Simulation summary

crystal	space group	theory	formation energy [eV per atom]	expt.
Cu3MoO6	Pa-3	r²SCAN	-1.27	-
Rb2K4O	P-6m2	r²SCAN	-0.47	-
SrBiTi2O6	#225	r²SCAN	-2.79	-
YAlTeO6	#149	HSE06	-2.45	-
FeOBr	#59	r²SCAN+U	-1.23	-
GeSeS	#14	vdW-DF-cx	-0.26	-
CuGaTi2O6	#12	r²SCAN	-2.46	-
Cu3TaO4	#65	r²SCAN	-1.50	-
CaGa2Si2As4	#166	r²SCAN+rVV10	-0.43	-
ordered Ge0.8Si0.2	#92	r²SCAN	0.05	-
Pb4MgSeS4	P3m1	r²SCAN+rVV10	-0.82	-
NaAl(CN2)2	Pbcn	B3LYP	-0.56	-
MnCoGe	Ima2	r²SCAN	-0.24	-
Ti2NbWC4	#119	r²SCAN	-0.68	-
Mg6Ti3O5N4	#164	r²SCAN	-2.43	-
titanite-type CaGe2O5	C2/c	r²SCAN+rVV10	-2.35	-
Co4Cr2O9	#150	r²SCAN	-1.68	-
ZrNiGe	#189	r²SCAN	-0.76	-
TlHg2O3	#59	PBEsol	-0.39	-
NaLiBaMgP2	#26	r²SCAN	-0.93	-
Cu2HgSnSe4	#115	r²SCAN+rVV10	-0.23	-
NiMnF6	#148	r²SCAN+U	-2.46	-
chalcopyrite MgGeAs2	-	r²SCAN+rVV10	-0.34	-
MgRuPdSb	#129	r²SCAN	-0.39	-
LiPtGa	#194	r²SCAN	-0.73	-
Al5Se8	R-3m	r²SCAN+rVV10	-0.80	-
CeN	P63mc	r²SCAN	-1.52	CeN (rock salt, Fm-3m): formation enthalpy = -1.69 eV/atom
Zn3Mn2FeSn6N12	#82	r²SCAN	-0.07	-
ThN2	#205	r²SCAN	-1.07	-
LuScAl2O6	#73	r²SCAN	-3.58	-
Ta2Os4ZnSn	#123	HSE06	-0.32	-
Ta2NbRh	#225	revTPSS	-0.27	-